First-principles data

PET-OMat-S (machine-learned potential) gives a neutral V_Te center (site 2 of 2) in Zn4SSeTe2 in P3m1 (32-atom supercell, referenced to the pure elements) a formation energy of 2.7 eV.
PBE predicts that a neutral V_Al center (next to 2 As and 2 Sb) in Al5PSbAs3 in P1 (30-atom supercell, referenced to the pure elements) (remark: doubtful: it includes the strain energy of another functional's geometry) has a formation energy of 2.4 eV.
r2SCAN predicts that a neutral V_Sr center in Sr2ZrTiO6 in I4/m (40-atom supercell, referenced to the pure elements) has a formation energy of 9.6 eV.
PBEsol gives a neutral V_Bi center in half-Heusler ZrCoBi (24-atom supercell, referenced to the pure elements) a formation energy of 5.0 eV.
LDA predicts that a neutral Al vacancy (site 2 of 4) in Ga4Al4P7As in P3m1 (48-atom cell, from the pure elements) (remark: doubtful: it includes the strain energy of another functional's geometry) has a formation energy of 5.1 eV.
PBEsol predicts that a neutral Pb_Ti center in tetragonal perovskite PbTiO3 (40-atom supercell at +2% equibiaxial strain parallel to (001), pure elements as reservoirs) has a formation energy of 7.5 eV.
PBE gives a neutral Ti_i center in Ti2C in Fd-3m (C-rich limit, 24-atom supercell) a formation energy of 5.9 eV.
PBE predicts that a neutral V_O center (4-fold site) in Cd2Ta2O7 in Fd-3m (44-atom supercell, referenced to the pure elements) has a formation energy of 3.5 eV.